Calculated properties

compound; system; theory; remark; result
NH3-assisted hydrolysis of the In–O bond in the In2O3 cluster model In(OH)2(H2O)-OIn(OH)2(H2O) in aqueous solution; hydrolysis in 1 M etchant with 3 extra explicit solvent waters; ωB97M-V/C-PCM//B3LYP-D4; "this method missed its lab check; includes the metal's uptake of water; the metal may hold too few waters; forms with a further bridge, which can be much lower, were left out"; "Gibbs energy of the reactant complex relative to the separated reactants (25 °C) -79.5 kJ/mol; Gibbs energy of the product complex relative to the separated reactants (25 °C) -34.8 kJ/mol"
Ta–O bond-breaking step in the wet etching of Ta2O5 (modeled by the TaO(OH)2-OTaO(OH)2 cluster) by CH3COOH(aq); explicit solvation by 3 further H2O, 1 mol dm⁻³ etchant, mechanism in which the metal first coordinates the new ligand; PBE0-D3(BJ)/SMD//B3LYP-D4; "this method missed its lab check; includes the metal's uptake of water; the metal may hold too few waters; forms with a further bridge, which can be much lower, were left out"; "Gibbs energy of the reactant complex relative to the separated reactants (25 °C) -57.7 kJ/mol; Gibbs energy of the third intermediate relative to the separated reactants (with the bond whole and a new group other than water on the metal, 25 °C) -35.7 kJ/mol"